amorphous Zn72Ge28 oxide
functional: r²SCAN+rVV10
remark: a learned potential made the glass
high-frequency dielectric constant: 3.69
static dielectric constant: 11.0

amorphous 51.5Al₂O₃–48.5MgO (mol%)
functional: r²SCAN+rVV10
remark: a learned potential made the glass
high-frequency dielectric constant: 2.78
static dielectric constant: 8.71

amorphous Si50S50
functional: r²SCAN+rVV10
remark: a learned potential made the glass
high-frequency dielectric constant: 5.47
static dielectric constant: 7.45

amorphous Ge₄₀Te₃₇S₂₃
functional: r²SCAN+rVV10
remark: a learned potential made the glass
high-frequency dielectric constant: 12.8
static dielectric constant: 23.2

amorphous Al69Si31 oxynitride with 32% N
functional: r²SCAN+rVV10
remark: a learned potential made the glass
high-frequency dielectric constant: 3.20
static dielectric constant: 8.90

amorphous 28.7BaO–27.9Bi₂O₃–43.3SiO₂ (mol%)
functional: r²SCAN+rVV10
remark: a learned potential made the glass
high-frequency dielectric constant: 3.70
static dielectric constant: 16.4

amorphous Sb₃₃Ge₁₄Se₅₃
functional: r²SCAN+rVV10
remark: a learned potential made the glass
high-frequency dielectric constant: 11.3
static dielectric constant: 24.9

amorphous 78.8SiO₂–21.2B₂O₃ (mol%)
functional: r²SCAN+rVV10
remark: a learned potential made the glass
high-frequency dielectric constant: 2.12
static dielectric constant: 3.63

amorphous 75SiO₂–16.2B₂O₃–8.8Al₂O₃ (mol%)
functional: r²SCAN+rVV10
remark: a learned potential made the glass
high-frequency dielectric constant: 2.16
static dielectric constant: 4.06

amorphous 72HfO₂–28SrO (mol%)
functional: r²SCAN+rVV10
remark: a learned potential made the glass
high-frequency dielectric constant: 3.89
static dielectric constant: 17.0

amorphous Hf₀.₅₆Si₀.₂₇Al₀.₁₇O₁.₇₄₈N₀.₁₁₂
functional: r²SCAN+rVV10
remark: a learned potential made the glass
high-frequency dielectric constant: 3.67
static dielectric constant: 13.0

amorphous Ge₄₆Se₅₄
functional: r²SCAN+rVV10
remark: a learned potential made the glass
high-frequency dielectric constant: 10.2
static dielectric constant: 20.1

amorphous 60.4In₂O₃–12.6Ga₂O₃–19.8ZnO–7.2Al₂O₃ (mol%)
functional: r²SCAN+rVV10
remark: a learned potential made the glass
high-frequency dielectric constant: 4.23
static dielectric constant: 15.3

amorphous 67La₂O₃–16.5Y₂O₃–16.5BaO (mol%)
functional: r²SCAN+rVV10
remark: a learned potential made the glass
high-frequency dielectric constant: 4.15
static dielectric constant: 26.1

amorphous As₄₉Sb₁₆S₂₂Se₁₃
functional: r²SCAN+rVV10
remark: a learned potential made the glass
high-frequency dielectric constant: 10.9
static dielectric constant: 17.5

amorphous As₂₅.₇Ge₄.₃Pb₁₁.₄Se₅₈.₆
functional: r²SCAN+rVV10
remark: a learned potential made the glass
high-frequency dielectric constant: 9.71
static dielectric constant: 21.6

amorphous Ge₂₅Sb₁₈S₅₇
functional: r²SCAN+rVV10
remark: a learned potential made the glass
high-frequency dielectric constant: 7.36
static dielectric constant: 16.4

amorphous 34.5B₂O₃–33.6Al₂O₃–31.9SiO₂ (mol%)
functional: r²SCAN+rVV10
remark: a learned potential made the glass
high-frequency dielectric constant: 2.45
static dielectric constant: 5.56

amorphous 95Al₂O₃–5Ta₂O₅ (mol%)
functional: r²SCAN+rVV10
remark: a learned potential made the glass
high-frequency dielectric constant: 2.91
static dielectric constant: 8.75

amorphous Si₀.₈₇Al₀.₁₃O₁.₇₆₆N₀.₁₁₃
functional: r²SCAN+rVV10
remark: a learned potential made the glass
high-frequency dielectric constant: 2.34
static dielectric constant: 4.51

amorphous 61.4HfO₂–32.8SrO–5.8Ta₂O₅ (mol%)
functional: r²SCAN+rVV10
remark: a learned potential made the glass
high-frequency dielectric constant: 3.86
static dielectric constant: 17.5

amorphous Si₀.₉₃Mg₀.₀₇O₀.₂₄₆N₁.₁₂₂
functional: r²SCAN+rVV10
remark: a learned potential made the glass
high-frequency dielectric constant: 3.77
static dielectric constant: 8.31

amorphous Sb₃₄As₂₂Se₄₄
functional: r²SCAN+rVV10
remark: a learned potential made the glass
high-frequency dielectric constant: 12.6
static dielectric constant: 26.4

amorphous La88Al12 oxide
functional: r²SCAN+rVV10
remark: a learned potential made the glass
high-frequency dielectric constant: 4.17
static dielectric constant: 27.2

amorphous 74.2HfO₂–25.8Ta₂O₅ (mol%)
functional: r²SCAN+rVV10
remark: a learned potential made the glass
high-frequency dielectric constant: 4.38
static dielectric constant: 19.6

amorphous 46.2SrO–18.3Ta₂O₅–35.5ZrO₂ (mol%)
functional: r²SCAN+rVV10
remark: a learned potential made the glass
high-frequency dielectric constant: 3.76
static dielectric constant: 16.8

amorphous In92W8 oxide
functional: r²SCAN+rVV10
remark: a learned potential made the glass
high-frequency dielectric constant: 4.54
static dielectric constant: 17.4

amorphous Ge28Sb19Se27Te26
functional: r²SCAN+rVV10
remark: a learned potential made the glass
high-frequency dielectric constant: 15.1
static dielectric constant: 33.7

amorphous 79.1ZnO–7In₂O₃–13.9WO₃ (mol%)
functional: r²SCAN+rVV10
remark: a learned potential made the glass
high-frequency dielectric constant: 4.14
static dielectric constant: 12.9

amorphous Si₀.₆₆B₀.₂₇Ba₀.₀₇O₁.₃₂₈N₀.₃₁₁
functional: r²SCAN+rVV10
remark: a learned potential made the glass
high-frequency dielectric constant: 2.49
static dielectric constant: 5.46

amorphous Ge₈Se₉₂
functional: r²SCAN+rVV10
remark: a learned potential made the glass
high-frequency dielectric constant: 6.95
static dielectric constant: 8.40

amorphous 52.9CaO–25.7B₂O₃–21.3Al₂O₃ (mol%)
functional: r²SCAN+rVV10
remark: a learned potential made the glass
high-frequency dielectric constant: 2.69
static dielectric constant: 8.58